Calculated properties

crystal; system; functional; remark; wall energy [mJ/m²]; barrier for the whole wall to move one step [mJ/m²]; change in polarization across the wall [μC/cm²]
R3c-LiTaO₃, 180° wall on (101̄0); the X wall; r²SCAN; not checked against measurements; 91.8; 13.0; 121.7